Simulation summary

When Au2Cu7Sn3 in P3m1 is calculated with vdW-DF-cx (remark: doubtful: it includes the strain energy of another functional's geometry), the formation enthalpy is 0.0 eV per atom. When BaPbTi2O6 in Amm2 (at 10 gigapascals) is calculated with r2SCAN, the mean atomic volume is 12 Å³ per atom. When Li2CdSiS4 in I-42m is calculated with PBEsol, the Hill-averaged shear modulus GH is 18.59 GPa, the Young's modulus (Voigt–Reuss–Hill average) is 49.12 GPa, the elastic stiffness constant C11 is 69.30 GPa, the elastic stiffness constant C12 is 46.30 GPa and the elastic stiffness constant C13 is 34.44 GPa. We ran r2SCAN on Ag3AsO3 in R3c and found that its mean atomic volume is 14 Å³ per atom.